formula; symmetry; theory; mean atomic volume [Å3/atom]
GeLiTl; P6_3mc; DFT (PBEsol); 21.6
AgLiS; I4/mmm; SevenNet-0 (machine-learned potential); 23.3
AlGaO4Zn; Imma; DFT (PBEsol); 9.9
RhRu2; P-3m1; PET-MAD-S 1.6 (machine-learned potential); 13.6
ordered Ge0.75Sn0.25; Cm; PET-OMat-S (machine-learned potential); 27.1
AlIn4Ga3N8; P-4; DFT (PBE); 13.6
ordered Zr0.5Hf0.5O2; Cmmm; DFT (PBE); 12.8
AsCa2Cd2I2Sb; Fmm2; MS2; 40.7
In6P5As; R3; DFT (PBE); 26.9
ordered Zr0.5Ti0.5Ta6; R-3; DFT (PBEsol); 17.8
ordered Hf0.5Zr0.5GeO4; Pm; WC; 11.0
In2CTe; R3m; PET-MAD-S 1.6 (machine-learned potential); 24.8
TaNb3N4; C2; r2SCAN meta-GGA; 10.9
Al5InN6; C2/m; DFT (PBEsol); 9.1
Pd3PtSe4S4; P-1; DFT (PBEsol); 20.6
CSiTi2; Pmc2_1; PET-OMat-S (machine-learned potential); 12.0